Calculated properties

dried amorphous SiO$_{2}$ with 1.4 × 10¹⁴ free OH/cm² and strained, exposed surface Si, reaction [C6H5N]H* + Ru(EtCp)2 → [C6H5N]Ru(EtCp)* + EtCpH (Ru(EtCp)2 = bis(ethylcyclopentadienyl)ruthenium) at a full inhibitor layer of aniline (bound by aniline → C6H6N* + H*; 1.4 per nm²), less one molecule per cell,, at a gas pressure of 10 Pa, in a 1.45 nm² simulation cell
functional: transition-state theory on optB88-vdW//r²SCAN+rVV10
remark: not checked against measurements; crowded by its periodic images; one patch of a glass that a learned potential made; the slab has a lower form; with estimated vibrations
log10 of the net turnover frequency in s⁻¹ at 150 °C, neglecting competing reactions: -23.7
log10 of the net turnover frequency in s⁻¹ at 250 °C, neglecting competing reactions: -18.8
log10 of the net turnover frequency in s⁻¹ at 350 °C, neglecting competing reactions: -16.3

clean ruthenium (0001) surface, reaction Ru(EtCp)2 → C14H17Ru* + H* (by C-H scission; Ru(EtCp)2 = bis(ethylcyclopentadienyl)ruthenium) at a full inhibitor layer of FC6H4NH2 (bound by FC6H4NH2 → C6H5NF* + ½ H2; 2.5 per nm²), at a gas pressure of 10 Pa, in a 1.57 nm² simulation cell
functional: transition-state theory on optB88-vdW//r²SCAN+rVV10
remark: not checked against measurements; assumes that the H is carried off; with estimated vibrations
log10 of the net turnover frequency in s⁻¹ at 150 °C, neglecting competing reactions: -3.6
log10 of the net turnover frequency in s⁻¹ at 250 °C, neglecting competing reactions: -3.2
log10 of the net turnover frequency in s⁻¹ at 350 °C, neglecting competing reactions: -2.9

amorphous HfO$_{2}$ with 6.7×10¹⁴ OH/cm², reaction O-H* + HfCp2Me2 → O-Hf(C5H5)2Me* + CH4 (HfCp2Me2 = bis(cyclopentadienyl)dimethylhafnium) at a full inhibitor layer of butanethiol (bound by BuSH + OH* → C4H9S* + H2O; 3.3 per nm²), less one molecule per cell,, at a gas pressure of 10 Pa, in a 1.19 nm² simulation cell
functional: transition-state theory on optB88-vdW//r²SCAN+rVV10
remark: not checked against measurements; from a constrained structure, not a true saddle; one patch of a glass that a learned potential made; the top may be a constrained point on the way into the layer; with estimated vibrations
log10 of the net turnover frequency in s⁻¹ at 350 °C, neglecting competing reactions: 1.7

bare TiN(100) surface, reaction C6H9* + H2 → BuCCH + H* at a full inhibitor layer of 1-hexyne (bound by BuCCH → C6H9* + ½ H2; 5.6 per nm²), at a gas pressure of 10 Pa, in a 1.78 nm² simulation cell
functional: transition-state theory on optB88-vdW//r²SCAN+rVV10
remark: r2SCAN+rVV10 missed its lab check on layers' densities and losses; may be too slow, as its settled product isn't used
log10 of the net turnover frequency in s⁻¹ at 150 °C, neglecting competing reactions: -13.2
log10 of the net turnover frequency in s⁻¹ at 250 °C, neglecting competing reactions: -9.1
log10 of the net turnover frequency in s⁻¹ at 350 °C, neglecting competing reactions: -6.3
log10 of the net turnover frequency in s⁻¹ at 450 °C, neglecting competing reactions: -4.4

clean copper (111) surface, reaction Si(NCO)4 → Si(NCO)3* + NCO*, at a gas pressure of 10 Pa, in a 0.88 nm² simulation cell
functional: transition-state theory on optB88-vdW//r²SCAN+rVV10
remark: r2SCAN+rVV10 missed its lab check on sticking probabilities; a higher saddle may lie on the way; an unconfirmed saddle; the product can fall back, so it assumes a further step that takes 1 s
log10 of the net turnover frequency in s⁻¹ at 150 °C, neglecting competing reactions: -8.3
log10 of the net turnover frequency in s⁻¹ at 250 °C, neglecting competing reactions: -9.2
log10 of the net turnover frequency in s⁻¹ at 350 °C, neglecting competing reactions: -10.0
log10 of the net turnover frequency in s⁻¹ at 450 °C, neglecting competing reactions: -10.6

bare W(110), reaction [C8H18O3P]H* + Hf(NMe2)4 → [C8H18O3P]Hf(NMe2)3* + HNMe2 (Hf(NMe2)4 = tetrakis(dimethylamido)hafnium) at a full inhibitor layer of octylphosphonic acid (bound by OctPO3H2 → PC8H18O3* + ½ H2; 5.4 per nm²), 1.48 nm² cell, gas at 10 Pa
functional: transition-state theory on optB88-vdW//r²SCAN+rVV10
remark: not checked against measurements; from a constrained structure, not a true saddle; the final products' energy is unknown; with estimated vibrations
log10 of the net turnover frequency in s⁻¹ at 150 °C, neglecting competing reactions: -105.3
log10 of the net turnover frequency in s⁻¹ at 250 °C, neglecting competing reactions: -86.5
log10 of the net turnover frequency in s⁻¹ at 350 °C, neglecting competing reactions: -73.7